Computed values

At the r²SCAN level, TiSi2 (space group Fddd) (C54 structure, axes b < a < c, in tension along [001], other stresses relaxed) (remark: not checked against measurements; in r2SCAN an instability sets in before the peak) shows an engineering strain corresponding to the ideal tensile strength of 22.5 %.

According to RPBE, calcium fluoride (space group Fm3̄m, cubic) (CaF2 prototype, tensile axis ∥ [100], all other σ_ij = 0) (remark: not checked against measurements; in r2SCAN an instability sets in before the peak) has an engineering strain corresponding to the ideal tensile strength of 50 %.

According to RPBE, aluminum (space group Fm3̄m, cubic) (under uniaxial tension along [110], all other stress components relaxed) (remark: not checked against measurements) has an engineering strain corresponding to the ideal tensile strength of 15 %.

According to r²SCAN, silicon carbide (space group P6₃mc, hexagonal) (4H, tensile loading ∥ [21̄1̄0], uniaxial stress state) (remark: not checked against measurements) has an engineering strain corresponding to the ideal tensile strength of 27.5 %.

At the RPBE level, gallium oxide (space group C2/m, monoclinic) (β-Ga2O3 type, a > c > b, monoclinic angle 104°, [001] tension, other stress components relaxed) (remark: not checked against measurements; the functionals may not fail in the same way; the crystal gives way abruptly) shows an engineering strain corresponding to the ideal tensile strength of 11.6 %.

According to PBEsol, cobalt disilicide (space group Fm3̄m, cubic) (CaF2 prototype, tensile axis ∥ [210], all other σ_ij = 0) (remark: not checked against measurements; in r2SCAN an instability sets in before the peak) has an engineering strain corresponding to the ideal tensile strength of 32.5 %.

At the r²SCAN level, indium antimonide (space group F4̄3m, cubic) (under uniaxial tension along [100], all other stress components relaxed) (remark: not checked against measurements) shows an engineering strain corresponding to the ideal tensile strength of 30 %.

According to RPBE, indium (space group I4/mmm, tetragonal) (body-centred tetragonal structure, in tension along [110], other stresses relaxed) (remark: not checked against measurements; in r2SCAN the structure is unstable, or nearly so, even before it's strained; the functionals may not fail in the same way; earlier instabilities weren't tested; the crystal gives way abruptly) has an engineering strain corresponding to the ideal tensile strength of 20.3 %.

According to r²SCAN, Ru (space group P63/mmc) (in tension along [2-1-10], other stresses relaxed) (remark: not checked against measurements) has an engineering strain corresponding to the ideal tensile strength of 12.5 %.

According to RPBE, platinum dialuminide (space group Fm3̄m, cubic) (CaF2 prototype, tensile axis ∥ [110], all other σ_ij = 0) (remark: not checked against measurements; in r2SCAN an instability sets in before the peak) has an engineering strain corresponding to the ideal tensile strength of 21.2 %.

At the RPBE level, InP (space group F-43m) (in tension along [111], other stresses relaxed) (remark: not checked against measurements) shows an engineering strain corresponding to the ideal tensile strength of 15 %.

According to PBEsol, boron arsenide (space group F4̄3m, cubic) (under uniaxial tension along [100], all other stress components relaxed) (remark: not checked against measurements) has an engineering strain corresponding to the ideal tensile strength of 32.5 %.